[RPBE//rev-vdW-DF2] conversion of RhCl3* + Al* to RhCl2* + AlCl* over RhAl(110) with a mixed Al–Rh termination (remark: a lower minimum lies just before the saddle; no saddle was found on the path; the top lies below the separated reactants or products): peak energy of the proposed reaction pathway with respect to the separately adsorbed reactants = -0.65 eV